Simulation summary

PBEsol run on NiCo3Ti4 (No. 38) finished: S-wave velocity of the polycrystalline material = 2.726 km s⁻¹, θD from the mean sound velocity = 390.0 K
r2SCAN run on Sc2O (No. 141) finished: volume per atom = 15.5 A^3/atom
PET-OMat-S (machine-learned potential) run on HgPdCs2Br6 (No. 139), chlorine dopant on a bromine site (next to 1 Pd), on 1 of 24 sublattice sites finished: substitution energy E_sub = -0.36 eV
LDA run on Cu5Si (No. 189), (10-10) surface plane, slab thickness = 11.4 Å finished: density of states N(E) averaged over approximately EF ± 0.2 eV = 0.364 states/eV per atom
HSE06 run on ZnCaSrAs2 (No. 36), (100) surface plane, slab thickness = 8.5 Å finished: theoretical band gap Eg = 1.11 eV
r2SCAN run on Sn2AlPd6 (No. 189) finished: volume per atom = 16.3 A^3/atom
PBEsol run on Al4Cu2Ir (No. 65), neutral copper monovacancy, supercell size: 28 atoms, reference: pure elements finished: defect formation enthalpy ΔHf = 0.90 eV
LDA run on SnInYBr6 (No. 149) finished: directionally averaged hole effective mass (harmonic mean) = 1.138 m_0
r2SCAN+rVV10 run on BeZnS2, (11-20) film, about 7 Å thick ({110} on the underlying cubic axes) finished: CBM depth below vacuum = 3.02 eV
PBEsol run on InCo2Sc (No. 123), neutral cobalt monovacancy, supercell size: 32 atoms, reference: pure elements finished: defect formation enthalpy ΔHf = 0.64 eV
HISS run on WCuAl (P3112), (11-20) surface, 8.8 Å film finished: electron work function = 4.44 eV
r2SCAN+SOC run on TaV2Ga (P4/mmm), Sn substituting for Ga, 25% Sn finished: density of states N(E) averaged over approximately EF ± 0.4 eV = 0.831 states/eV per atom
TASK run on AgYS2 (No. 5) finished: electron effective mass m* = 0.51 m_0
MGGAC run on Mg2B (No. 164), (11-20) surface plane, slab thickness = 9.4 Å finished: density of states N(E) averaged over approximately EF ± 0.2 eV = 0.349 states/eV per atom
DD-RSH-CAM run on CaTi2O4-type Al2MgO4, gold dopant on an aluminum site, on 1 of 12 sublattice sites (remark: doubtful) finished: theoretical largest energy gap near the Fermi level = 3.935 eV
PBEsol run on AlGa3As4 (No. 156), (11-20) surface plane, slab thickness = 10.0 Å finished: VBM depth below vacuum = 5.21 eV
PBEsol run on AlRu4Ti5 (No. 123) finished: density of states N(E) averaged over approximately EF ± 0.2 eV = 0.496 states/eV per atom
r2SCAN run on Zn2AuZr (No. 216), (110) surface plane, slab thickness = 11.4 Å finished: density of states N(E) averaged over approximately EF ± 0.2 eV = 0.342 states/eV per atom
r2SCAN run on SnAg2SrS3Se (No. 1) finished: unit cell dimension a = 6.344 Å, lattice parameter b = 6.381 Å, unit-cell edge length c = 6.396 Å
r2SCAN run on Ni7As2Te (I4/mmm), (100) surface, 7.6 Å film finished: density of states N(E) averaged over approximately EF ± 0.2 eV = 0.741 states/eV per atom
HSE06 run on Al2Ba3GeSi, film, in (100) orientation,, thickness t ≈ 11 Å (ordered-cell indices), Cd substitution at the outermost Al sites finished: density of states N(E) averaged over approximately EF ± 0.2 eV = 0.489 states/eV per atom
r2SCAN run on AlGaB2P4 (No. 8), (010) surface plane, slab thickness = 3.5 Å finished: VBM depth below vacuum = 5.94 eV
r2SCAN run on BeSrSbH (No. 156), bismuth dopant on an antimony site, on 1 of 9 sublattice sites finished: unit cell dimension a = 4.247 Å, unit-cell edge length c = 4.938 Å, average distance from the impurity site to the 3 nearest atoms = 2.580 Å, atomic volume change ΔΩ/Ω0 = 0.594 %
r2SCAN run on Ag2HPS4 (No. 1) finished: θD from the mean sound velocity = 207.2 K